1. Cl1 F1 N2 Th2 (P4/nmm): r²SCAN E$_{form}$ -2.79 eV/atom
2. Lu4CuTe8 (Pm): r2SCAN+rVV10 E$_{form}$ -1.14 eV/atom
3. La3 Sb2 Th1 (P$\bar{4}$m2): r²SCAN E$_{form}$ -0.94 eV/atom
4. C4 Co1 Li1 Sc2 (Immm): r²SCAN E$_{form}$ -0.27 eV/atom